First-principles data

Within PET-OMat-S (machine-learned potential), VRuGa (space group P63/mmc) is found to have a V/N of 13.9 Å^3/atom.
cubic Lu₂Pt₂O₇ (space group Fd3̄m) (-1.2% equibiaxial strain in (111)) was studied in r2SCAN meta-GGA, where its cell parameter a equals 10.06 Å, its ρ equals 11.12 g cm⁻³, its average nearest-neighbour interatomic distance equals 2.053 Å, its shortest bond length from O to its first coordination sphere equals 2.005 Å, its maximum first-shell bond length around oxygen equals 2.195 Å and its ε⊥ (normal to the (111) plane) equals 0.973 %.
Within MACE-MPA-0 (machine-learned potential), tetragonal Ba₄CuAgIn₂O₈ (space group I4/mmm) is found to have a min. optical phonon freq. at Γ (imag. as negative) of -50.38 1/cm.
Within r2SCAN+D3(BJ), triclinic C₂₀H₁₄N₂O₈ (space group P1̄) (pressure: 4 GPa) is found to have a theoretical Eg (direct) of 1.516 eV.
hexagonal SrRh₆Sn₃As (space group P6̄m2) (under +4.5% shear between [112̄0] and [11̄00]) was studied in r2SCAN meta-GGA, where its electronic DOS in a window of about ±0.4 eV centered on the Fermi energy equals 0.427 states/eV per atom, its E(ε) − E(0) equals 6.901 meV per atom and its τ equals 2.761 GPa.
Within r2SCAN meta-GGA, monoclinic Ni₁₀HgAu (space group C2/m) (under +2.25% shear between [010] and [100]) is found to have a net magnetic moment μ of 0.55 Bohr magnetons per atom.
rhombohedral Y₃Ag₂Al₇ (space group R3̄m) was studied in DFT (PBEsol), where its V/N equals 19.0 Å^3/atom.
Within DD-RSH-CAM, orthorhombic Ag₂AsOF₅ (space group Imm2) (-1% equibiaxial strain in (001)) (remark: doubtful: the result may have an error that comes from the set-up or the analysis) is found to have an onset of the high-absorption region (α ≥ 10/μm) of 8.595 eV.
Zr5Zn2C3 (space group R-3m) was studied in r2SCAN+SOC, where its theoretical bandgap energy equals 0.00 eV.
tetragonal DyCuPb (space group P4₂22) was studied in DFT (PBEsol), where its net magnetic moment μ equals 1.57 Bohr magnetons per atom.
triclinic C₂Cl₁₆Si₆ (space group P1̄) was studied in HSE06+D3(BJ), where its theoretical bandgap energy equals 5.85 eV.
trigonal RbCrVCl₆ (space group P3̄1m) was studied in PET-OMat-S (machine-learned potential), where its G_VRH equals 7.84 GPa, its Hill Young's modulus EH equals 20.56 GPa, its highest Γ-point phonon frequency of the simulation cell equals 309.0 1/cm, its configurational energy (P312 ordering taken as zero) equals 11.78 meV per atom, its Poisson's ratio (Voigt–Reuss–Hill average) equals 0.312 and its polycrystalline longitudinal sound velocity equals 3.346 km s⁻¹.
Within PBEsol+SOC, tetragonal Mn₂Co₄SiGe (space group P4/mmm) is found to have an electronic DOS in a window of about ±0.2 eV centered on the Fermi energy of 0.308 states/eV per atom, a maximum local spin moment of 3.061 Bohr magnetons and a maximum absolute local orbital moment of 0.028 Bohr magnetons.
tetragonal Ca₂CuInO₃S (space group P4/nmm) was studied in HSE06 hybrid DFT, where its theoretical bandgap energy equals 1.97 eV.
Nb8Re (space group I4/mmm) (at 16 GPa) was studied in DFT (PBEsol), where its V/N equals 15.9 Å^3/atom.
trigonal MgCd₃STe₃ (space group P3m1) was studied in N12, where its hole conductivity effective mass (directional harmonic mean) equals 0.250 m_e.
orthorhombic CaEuFe₄Si₄ (space group Cmmm) (-3% equibiaxial strain in (010)) was studied in HSE06 hybrid DFT, where its electronic DOS in a window of about ±0.2 eV centered on the Fermi energy equals 0.325 states/eV per atom, its degree of spin polarisation around EF equals 21.30 % and its maximum local spin moment equals 6.843 Bohr magnetons.
Within HSE06 hybrid DFT, rhombohedral BiAlO3 (space group R3c) (-1.2% uniaxial strain along [11-20]) is found to have a theoretical Eg (direct) of 4.128 eV, an E(ε) − E(0) of 1.104 meV per atom and a uniaxial stress σ (positive in tension) of -2.476 GPa.
Within DFT (PBEsol), C6H12N2S4Sn (space group C2/c) (remark: doubtful: it includes the strain energy of another functional's geometry) is found to have a ΔHf of -0.15 eV atom⁻¹.
Within DFT-LDA, cubic C₄H₁₂Br₄FeP (space group F4̄3m) ((001) biaxial strain, ε∥ = +2%, ε⊥ = 0) is found to have a net magnetic moment μ of 0.23 Bohr magnetons per atom.
Within HSE06 hybrid DFT, monoclinic AuAgS₄ (space group P2/c) (+2% equibiaxial strain in (001)) is found to have a maximum first-shell bond length around sulfur of 2.038 Å and an ε⊥ (normal to the (001) plane) of -1.249 %.
orthorhombic CeGa (space group Cmcm) was studied in DFT-LDA, where its net magnetic moment μ equals 0.32 Bohr magnetons per atom.
Within DFT (PBEsol), trigonal Cs₂MnF₆ (space group P3̄m1) is found to have a maximum local spin moment of 2.696 Bohr magnetons, a magnetocrystalline anisotropy energy (MAE, easy axis positive) of 0.008 meV per atom, a uniaxial magnetocrystalline anisotropy constant Ku (positive for easy axis) of 0.074 MJ/m³ and a μ_orb of the most magnetic element of -0.025 Bohr magnetons.
Within r2SCAN meta-GGA, orthorhombic RuPdNi₂B₂ (space group Fmm2) is found to have a theoretical bandgap energy of 0.00 eV.